Calculated properties

Compound	System	Method	Remark	Result
a P vacancy near the interface of pseudomorphic In0.5Ga0.5As on InP(001)	5.2 Å into the InP from interface 1, at a site bonded to 4 In	HSE06 hybrid DFT	one site in one model	net spin magnetic moment in charge state 0 1 Bohr magnetons; nearest In–In spacing across the vacancy for q = 0 3.19 Å; largest atomic Hirshfeld spin population, on In, charge state 0 0.31 Bohr magnetons
Si monovacancy in the vicinity of the Si0.75Ge0.25(110)/SiO2 interface with Si0.75Ge0.25 biaxially strained to the Si lattice parameter	8.7 Å into the Si0.75Ge0.25 from interface 1, site bonded to 4 Si	HSE06 hybrid DFT	one site in one model	net spin magnetic moment in charge state 0 0.00 Bohr magnetons; nearest Si–Si spacing across the vacancy for q = 0 2.87 Å
an O vacancy with added H and NH2 near the interface of SiO2 on Si(001) (model 2)	0.8 Å into the Si from interface 1	HSE06 hybrid DFT	one site in one model	net spin magnetic moment in charge state +1 1 Bohr magnetons; largest atomic Hirshfeld spin population, on Si, charge state +1 0.40 Bohr magnetons
a-SiOₓ with x = 1.5 and one extra Ni atom	0 charge state, average over supercells	r2SCAN meta-GGA	the glass is a bond-switching model	total spin magnetic moment at the top of the migration barrier 0.0 Bohr magnetons; distance from Ni to its nearest atom at the transition state of migration 1.96 Å; glass strain energy at the top of the migration barrier 1.25 eV
Ga-site vacancy close to the Al2O3/In0.5Ga0.5As(001) interface (As-terminated substrate)	d = 2.4 Å from interface 1 on the In0.5Ga0.5As side, upper In0.5Ga0.5As (001) face with As termination contacting Al2O3, 4×As coordination	HSE06 hybrid DFT	one site in one model	net spin magnetic moment in charge state -3 0.00 Bohr magnetons; nearest As–As spacing across the vacancy for q = -3 2.45 Å
Si dangling bond (backed by three C) with B in place of the Si near the interface of SiO2 on the polar faces of 4H-SiC (model 3)	in the 4H-SiC, 0.7 Å away from interface 1 with SiO2, Si face (0001)	HSE06 hybrid DFT	one site in one model	net spin magnetic moment in charge state -1 1 Bohr magnetons; shortest interatomic distance from the B atom to a bonded neighbour, C, charge state -1 1.656 Å; net atomic charge on the B atom from IAO population analysis, charge state -1 -0.03 e; largest atomic Hirshfeld spin population, on B, charge state -1 0.27 Bohr magnetons
a-SiOₓ with x = 1.75 and one extra Rh atom	total cell charge +1, mean over cells of the lowest-energy site	r2SCAN meta-GGA	the glass is a bond-switching model	total magnetisation 0.0 Bohr magnetons
interstitial H near the interface of amorphous HfO2 on amorphous In2O3	2.1 Å into the amorphous HfO2 from interface 1, bonded to 1 O at charge +1, bonded to 2 Hf + 1 In at charge -1	HSE06 hybrid DFT	one site in one model	net spin magnetic moment in charge state +1 0.00 Bohr magnetons; shortest interatomic distance from the H atom to a bonded neighbour, O, charge state +1 0.982 Å; net atomic charge on the H atom from IAO population analysis, charge state +1 0.37 e
Ni adsorbed on free-standing single-layer 2H-WTe2	-	HSE06 hybrid DFT	the same atoms are lower as another defect; such sites, shapes and spins missed their lab check	spin magnetic moment per supercell, charge state 0 0.0 Bohr magnetons; shortest Ni–Te bond length, charge state 0 2.36 Å; perpendicular height of the Ni atom above the sheet's outermost atomic plane for q = 0 0.93 Å; Bader charge of Ni for the defect in charge state 0 -0.11 e
C on O's site with added H near the interface of amorphous HfO2 on amorphous InGaZn4O7	6.2 Å into the amorphous InGaZn4O7 from interface 1	HSE06 hybrid DFT	one site in one model	net spin magnetic moment in charge state +5 0.00 Bohr magnetons
O vacancy near the Al2O3-on-Si(001) interface after N addition to the defect	interface 1 (upper Si(001) against Al2O3) + 0.2 Å into a-Al2O3	HSE06 hybrid DFT	one site in one model	net spin magnetic moment in charge state 0 1 Bohr magnetons; shortest interatomic distance from the N atom to a bonded neighbour, Si, charge state 0 1.686 Å; net atomic charge on the N atom from IAO population analysis, charge state 0 -1.11 e; largest atomic Hirshfeld spin population, on N, charge state 0 0.06 Bohr magnetons
C on O's site with added H near the interface of amorphous Al2O3 on amorphous InGaZnO4	1.2 Å into the amorphous InGaZnO4 from interface 1	HSE06 hybrid DFT	one site in one model	net spin magnetic moment in charge state +3 0.00 Bohr magnetons
C on O's site with added H near the interface of amorphous SiO2 on amorphous InGaZnO4 (model 2)	1.9 Å into the a-InGaZnO4 from interface 1	HSE06 hybrid DFT	one site in one model	net spin magnetic moment in charge state +4 1 Bohr magnetons; largest atomic Hirshfeld spin population, on C, charge state +4 0.40 Bohr magnetons
near-interface V_Ga for SiO2 on polar-face Al0.25Ga0.75N	0.8 Å into the Al0.25Ga0.75N from interface 1, the metal face, (0001), of Al0.25Ga0.75N against SiO2, at a site bonded to 3 N + 1 O	HSE06 hybrid DFT	one site in one model	net spin magnetic moment in charge state +2 1 Bohr magnetons; nearest N–N spacing across the vacancy for q = +2 1.16 Å; largest atomic Hirshfeld spin population, on N, charge state +2 0.46 Bohr magnetons
Ga on Al's site near the interface of amorphous Al2O3 on amorphous In3GaZn2O8	5.1 Å into the amorphous Al2O3 from interface 1, at a site bonded to 5 O	HSE06 hybrid DFT	one site in one model	net spin magnetic moment in charge state 0 0.00 Bohr magnetons; shortest interatomic distance from the Ga atom to a bonded neighbour, O, charge state 0 1.790 Å; net atomic charge on the Ga atom from IAO population analysis, charge state 0 1.17 e
O_i near the o-Hf0.5Zr0.5O2(100)/a-SiO2 interface	0.4 Å into the orthorhombic Hf0.5Zr0.5O2 from interface 1, bonded to 1 Hf + 2 O at charge +2, bonded to 1 Hf + 1 Si + 1 Zr at charge -2	HSE06 hybrid DFT	one site in one model; its depth differs with its charge	net spin magnetic moment in charge state +1 1 Bohr magnetons; closest-neighbor bond length of the O atom, to another O, charge state +1 1.334 Å; net atomic charge on the O atom from IAO population analysis, charge state +1 -0.34 e; largest atomic Hirshfeld spin population, on O, charge state +1 0.71 Bohr magnetons
O-site N near the a-Al2O3/a-InGaZn4O7 interface	at a depth of 2.2 Å in amorphous InGaZn4O7 from interface 1, 4-fold coordinated by Zn	HSE06 hybrid DFT	one site in one model	net spin magnetic moment in charge state +5 0.00 Bohr magnetons; shortest interatomic distance from the N atom to a bonded neighbour, O, charge state +5 1.232 Å; net atomic charge on the N atom from IAO population analysis, charge state +5 0.25 e
a Si dangling bond (backed by three N) with added Br near the interface of SiO2 on Si3N4	6.8 Å into the amorphous Si3N4 from interface 1	HSE06 hybrid DFT	one site in one model	net spin magnetic moment in charge state +1 1 Bohr magnetons; shortest interatomic distance from the Br atom to a bonded neighbour, Si, charge state +1 2.301 Å; net atomic charge on the Br atom from IAO population analysis, charge state +1 -0.01 e; largest atomic Hirshfeld spin population, on N, charge state +1 0.49 Bohr magnetons
interstitial H near the Al2O3/Al0.25Ga0.75N(0001) interface	interface 1: amorphous Al2O3 on the (0001) Ga-terminated face of Al0.25Ga0.75N, site 4.8 Å into the Al2O3, bonded to 1 O at q = +1, to 1 Al at q = -1	HSE06 hybrid DFT	one site in one model; the H stays a proton, with its electrons on the stack's own atoms	net spin magnetic moment in charge state 0 1 Bohr magnetons; shortest interatomic distance from the H atom to a bonded neighbour, O, charge state 0 0.967 Å; net atomic charge on the H atom from IAO population analysis, charge state 0 0.37 e; largest atomic Hirshfeld spin population, on Al, charge state 0 0.26 Bohr magnetons
O interstitial near the Si(001) interface with HfO2	7.1 Å into the amorphous HfO2 from interface 2, the lower (001) face of Si against HfO2, bonded to 2 Hf + 1 O at charge 0, bonded to 3 Hf at charge -2	HSE06 hybrid DFT	one site in one model; its depth differs with its charge	net spin magnetic moment in charge state -2 0.00 Bohr magnetons; shortest interatomic distance from the O atom to a bonded neighbour, Hf, charge state -2 1.934 Å; net atomic charge on the O atom from IAO population analysis, charge state -2 -0.72 e
O interstitial (O_i) near the interface, m-HfO2(001) on a-SiO2	0.1 Å from interface 1 on the monoclinic HfO2 side, bound to 1 O in charge state +2 and 2 Si in charge state -2	HSE06 hybrid DFT	one site in one model; its depth differs with its charge	net spin magnetic moment in charge state -2 0.00 Bohr magnetons; shortest interatomic distance from the O atom to a bonded neighbour, Si, charge state -2 1.642 Å; net atomic charge on the O atom from IAO population analysis, charge state -2 -0.92 e
In_P near the Al2O3/In-terminated InP(001) interface	1.1 Å into the InP from interface 2, the lower cation-terminated (001) face of InP against Al2O3, at a site bonded to 4 In	HSE06 hybrid DFT	one site in one model	net spin magnetic moment in charge state -2 0.00 Bohr magnetons; closest-neighbor bond length of the In atom, to another In, charge state -2 2.670 Å; net atomic charge on the In atom from IAO population analysis, charge state -2 -0.41 e
Ge vacancy near the interface of HfO2/SiO2 on Si0.75Ge0.25(001) pseudomorphically strained to Si	3.1 Å from interface 4 toward the Si0.75Ge0.25 bulk, bottom (001) Si0.75Ge0.25/SiO2 boundary, bonds to 2 Ge + 2 Si	HSE06 hybrid DFT	one site in one model	net spin magnetic moment in charge state -1 1 Bohr magnetons; minimum cross-vacancy Si-Ge distance, q = -1 2.65 Å; largest atomic Hirshfeld spin population, on Ge, charge state -1 0.36 Bohr magnetons
H-decorated V_N near the interface of h-BN on 1L MoS2	1.8 Å into the h-BN from interface 1	HSE06+D3(BJ)	one site in one model; its depth differs with its charge	net spin magnetic moment in charge state 0 0.00 Bohr magnetons; shortest interatomic distance from the H atom to a bonded neighbour, B, charge state 0 1.191 Å; net atomic charge on the H atom from IAO population analysis, charge state 0 -0.01 e